Simulation summary

Zr2BS [P63/mmc]
functional: r2SCAN meta-GGA
density: 5.66 g/cm³
energy above the lowest-energy combination of other phases: -53 meV per atom
DOS at the Fermi level: 0.40 per eV per atom

GeO2 [I4/mcm, tetragonal]
functional: r2SCAN+rVV10
density: 4.35 g/cm³
energy above the lowest-energy combination of other phases: 385 meV per atom
cohesive energy (E_coh): 4.77 eV atom⁻¹
expt.: GeO2 (rutile, P42/mnm): cohesive energy 340.9 kcal/mol; GeO2 (α, tetragonal, P42/mnm): density 6.239 g/cm³ (293 K)

LiZr2MoIn2 [P4/mmm, tetragonal]
functional: r2SCAN meta-GGA
density: 7.10 g/cm³
energy above the lowest-energy combination of other phases: 69 meV per atom
cohesive energy (E_coh): 4.17 eV atom⁻¹
DOS at the Fermi level: 0.70 per eV per atom

AgInGeSe4 [I-4]
functional: r2SCAN+rVV10
density: 5.59 g/cm³
energy above the lowest-energy combination of other phases: -16 meV per atom
cohesive energy (E_coh): 3.39 eV atom⁻¹

Rb3TaSe4 [Pnma]
functional: r2SCAN+rVV10
density: 4.49 g/cm³
energy above the lowest-energy combination of other phases: -171 meV per atom
cohesive energy (E_coh): 4.06 eV atom⁻¹

CaY2H4O2 [P-3m1, trigonal]
functional: r2SCAN meta-GGA
density: 3.76 g/cm³
cohesive energy (E_coh): 4.68 eV atom⁻¹

TiCuSn [P63mc, hexagonal]
functional: r2SCAN meta-GGA
density: 7.59 g/cm³
energy above the lowest-energy combination of other phases: 9 meV per atom
cohesive energy (E_coh): 4.18 eV atom⁻¹

LiRhAl2 [Fm-3m, cubic]
functional: GGA-PBEsol
density: 5.09 g/cm³
DOS at the Fermi level: 0.37 per eV per atom

CaZnGe [P63/mmc, hexagonal]
functional: r2SCAN meta-GGA
density: 4.56 g/cm³
energy above the lowest-energy combination of other phases: -71 meV per atom
cohesive energy (E_coh): 3.10 eV atom⁻¹
DOS at the Fermi level: 0.10 per eV per atom

NbTe4 [P4/mcc, tetragonal]
functional: r2SCAN+rVV10
density: 6.81 g/cm³
energy above the lowest-energy combination of other phases: 18 meV per atom
cohesive energy (E_coh): 3.72 eV atom⁻¹
DOS at the Fermi level: 0.29 per eV per atom

Cs2TeO3 [P-3m1, trigonal]
functional: r2SCAN meta-GGA
density: 4.55 g/cm³
energy above the lowest-energy combination of other phases: -118 meV per atom
cohesive energy (E_coh): 3.64 eV atom⁻¹

ordered CaSn0.5Ge0.5Te2 [Cm, monoclinic]
functional: r2SCAN meta-GGA
density: 5.06 g/cm³
energy above the lowest-energy combination of other phases: 27 meV per atom
cohesive energy (E_coh): 3.57 eV atom⁻¹

RhIr3Al4 [P4/mmm, tetragonal]
functional: r2SCAN meta-GGA
density: 12.24 g/cm³
energy above the lowest-energy combination of other phases: 0 meV per atom
cohesive energy (E_coh): 6.22 eV atom⁻¹
DOS at the Fermi level: 0.19 per eV per atom

Ba3PtTe2 [Immm, orthorhombic]
functional: r2SCAN+rVV10
density: 6.06 g/cm³
energy above the lowest-energy combination of other phases: 102 meV per atom
cohesive energy (E_coh): 4.56 eV atom⁻¹

LiCo2Se4 [P-3m1, trigonal]
functional: GGA-PBE
density: 6.04 g/cm³
energy above the lowest-energy combination of other phases: 27 meV per atom
cohesive energy (E_coh): 3.64 eV atom⁻¹
DOS at the Fermi level: 0.46 per eV per atom

Ba4Mo5O15 [P4/m, tetragonal]
functional: GGA-PBEsol
density: 6.74 g/cm³
DOS at the Fermi level: 0.34 per eV per atom

CsICl [I4/mmm]
functional: r2SCAN+rVV10
density: 3.74 g/cm³
energy above the lowest-energy combination of other phases: 16 meV per atom
cohesive energy (E_coh): 2.73 eV atom⁻¹

TlLuZrF10 [P21, monoclinic]
functional: r2SCAN meta-GGA
density: 4.93 g/cm³
energy above the lowest-energy combination of other phases: 46 meV per atom
cohesive energy (E_coh): 5.09 eV atom⁻¹

TaOI2 [Pmma, orthorhombic]
functional: r2SCAN+rVV10
density: 6.97 g/cm³
energy above the lowest-energy combination of other phases: -15 meV per atom
cohesive energy (E_coh): 5.00 eV atom⁻¹

Cr3Ti2CN4 [R-3m]
functional: r2SCAN meta-GGA
density: 5.73 g/cm³
energy above the lowest-energy combination of other phases: 23 meV per atom
cohesive energy (E_coh): 5.76 eV atom⁻¹
DOS at the Fermi level: 0.14 per eV per atom

Ti3TaC4 [Pm-3m]
functional: r2SCAN meta-GGA
density: 7.43 g/cm³
cohesive energy (E_coh): 7.52 eV atom⁻¹
DOS at the Fermi level: 0.21 per eV per atom

HoAs [Fm-3m]
functional: r2SCAN meta-GGA
density: 8.28 g/cm³
energy above the lowest-energy combination of other phases: -298 meV per atom
DOS at the Fermi level: 0.08 per eV per atom

Ta2CSe2 [P-3m1, trigonal]
functional: r2SCAN+rVV10
density: 10.21 g/cm³
energy above the lowest-energy combination of other phases: -67 meV per atom
cohesive energy (E_coh): 6.83 eV atom⁻¹
DOS at the Fermi level: 0.16 per eV per atom

ordered GeTe0.5Se0.5 [R3m, rhombohedral]
functional: rev-vdW-DF2
density: 5.75 g/cm³
energy above the lowest-energy combination of other phases: 18 meV per atom

Lu2RuZn [Fm-3m]
functional: r2SCAN+rVV10
density: 11.30 g/cm³
energy above the lowest-energy combination of other phases: 50 meV per atom
cohesive energy (E_coh): 4.83 eV atom⁻¹
DOS at the Fermi level: 0.53 per eV per atom

CaIrO3-type Al2O3
functional: r2SCAN+rVV10
density: 4.17 g/cm³
energy above the lowest-energy combination of other phases: 287 meV per atom
cohesive energy (E_coh): 6.29 eV atom⁻¹
expt.: Al2O3 (R-3c): density 3950 kg/m³ (fiber FP); Al2O3 (phase not stated): cohesive energy 734.05 kcal/mol (enthalpy of atomisation at 298.15 K)

PdZnBi [F-43m, cubic]
functional: GGA-PBEsol
density: 10.13 g/cm³
DOS at the Fermi level: 0.35 per eV per atom

Pt9Si [Cmmm, orthorhombic]
functional: r2SCAN meta-GGA
density: 18.91 g/cm³
cohesive energy (E_coh): 5.75 eV atom⁻¹
DOS at the Fermi level: 1.01 per eV per atom

SrPtF6 [R-3]
functional: r2SCAN meta-GGA
density: 6.43 g/cm³
energy above the lowest-energy combination of other phases: -144 meV per atom
cohesive energy (E_coh): 4.23 eV atom⁻¹

Y2ZnSe4 [Fd-3m]
functional: r2SCAN+rVV10
density: 5.00 g/cm³
energy above the lowest-energy combination of other phases: 47 meV per atom
cohesive energy (E_coh): 4.78 eV atom⁻¹

LiRh2Pb [Fm-3m]
functional: GGA-PBEsol
density: 11.51 g/cm³
DOS at the Fermi level: 0.35 per eV per atom

HfTiN2 [R-3m]
functional: r2SCAN meta-GGA
density: 9.95 g/cm³
energy above the lowest-energy combination of other phases: 41 meV per atom
cohesive energy (E_coh): 7.05 eV atom⁻¹
DOS at the Fermi level: 0.39 per eV per atom